Calculated properties

Co diffusion along the (10-12)[1-210] symmetric tilt grain boundary in hcp Ru by DFT-PBEsol (remark: the same calculation in r2SCAN missed its lab check) → vacancy-mediated migration barrier of substitutional Co on Ru sites along [1-210], as an Co–vacancy pair 2.91 eV, vacancy-mediated migration barrier of substitutional Co on Ru sites along [10-1-1], as an Co–vacancy pair 2.79 eV, Co interstitial(cy) migration barrier along [1-210] 0.75 eV